PBEsol ΔSCF on r2SCAN geometries predicts that a Te antisite on the Cd site in zinc-blende cadmium telluride (charge 0, atom: Te with 3 Te at 2.94 Å, part of the defect) (remark: such values missed their lab check, which had only other elements) has a Te 3d core-level binding energy shift from the defect-free crystal of 0.46 eV.